Within GGA-PBEsol, Cs2HfBr5I in I4mm (remark: doubtful) is found to have an electron band mass of 1.28 mₑ.
Within r2SCAN+D3(BJ), an ultrathin sheet of In3Ga3STe5 in Cm, monoclinic (1-layer) is found to have an electron band mass of 0.31 mₑ.
Rb2KTa2NbO9 in P3m1, trigonal was studied in r²SCAN, where its electron band mass equals 0.66 mₑ.
Within GGA-PBEsol, ordered MgSn0.5Ge0.5O3 in C2/m, monoclinic is found to have an electron band mass of 0.26 mₑ.
InGa5TeSe2S3 in Cm, monoclinic was studied in r2SCAN+D3(BJ), where its electron band mass equals 0.19 mₑ.
Within r²SCAN, Rb2PdH4 in I4/mmm, tetragonal is found to have an electron band mass of 0.79 mₑ.
Within r²SCAN, Zn5STe4 in Imm2 is found to have an electron band mass of 0.14 mₑ.
NaIBr2 in P63/mmc was studied in GGA-PBEsol, where its electron band mass equals 0.40 mₑ.
CaMgS2 in Cmcm, orthorhombic was studied in rSCAN, where its electron band mass equals 0.57 mₑ.
Within GGA-PBEsol, La4YSc3O12 in P-1, triclinic is found to have an electron band mass of 1.39 mₑ.
Zr3Pd4SbPAs2 in Fmm2, orthorhombic was studied in r²SCAN, where its electron band mass equals 0.35 mₑ.
Within DFT-LDA, HMgOF in Pmn21, orthorhombic is found to have an electron band mass of 0.45 mₑ.
RbBaBr3 in Pmmn was studied in r²SCAN, where its electron band mass equals 0.40 mₑ.
ScAl5N6 in P31m, trigonal was studied in HSE, where its electron band mass equals 0.89 mₑ.
A sheet of Mo5S3Se7 in Cm (2 layers) was studied in r2SCAN+D3(BJ), where its electron band mass equals 0.50 mₑ.
Within r2SCAN+rVV10, a sheet of SnPS3 in R-3 (3 layers) (remark: doubtful: two programs disagree under rev-vdW-DF2) is found to have an electron band mass of 0.81 mₑ.
Within HSE06+D3(BJ), manganese(II) fluorosulfate (MnS2O6F2) in P-3, trigonal is found to have an electron band mass of 0.58 mₑ.
Within TASK, ordered LiAl0.5Ga0.5Se0.5Te1.5 in P1, triclinic is found to have an electron band mass of 0.56 mₑ.
PbSn3Se4 in Pm, monoclinic was studied in r2SCAN+rVV10, where its electron band mass equals 0.20 mₑ.
Within rVV10, MgPSe3 in R-3 (remark: doubtful: two programs disagree under rVV10) is found to have an electron band mass of 0.58 mₑ.
silver chromium thiophosphate (AgCrP2S6) in P2/c, monoclinic was studied in rVV10 (remark: not the ground state), where its electron band mass equals 1.67 mₑ.
ordered Al0.5Ga1.5GeO5 in Cm, monoclinic was studied in GGA-PBEsol, where its electron band mass equals 0.29 mₑ.
CdSrCa3O5 in Cm, monoclinic was studied in GGA-PBEsol, where its electron band mass equals 0.40 mₑ.
SnGeS2Se2 in P21/m was studied in HSE (remark: doubtful), where its electron band mass equals 0.38 mₑ.